Simulation summary

- melt-quenched amorphous InGaZnO4 (quench rate 3 K/ps), O atom (bonded to 1 In and 2 Ga; 2.63 Å from the defect) at interstitial H (charge -1; as H on metal; nearest metals Zn at 1.6 Å, Zn at 1.7 Å, Ga at 2.7 Å, In at 2.9 Å and In at 3.3 Å): HSE06 on r2SCAN geometries (remark: such values missed their lab check; a learned potential made the glass; usually not the lowest form at this charge) ¹⁷O quadrupolar coupling constant C_Q 5.90 MHz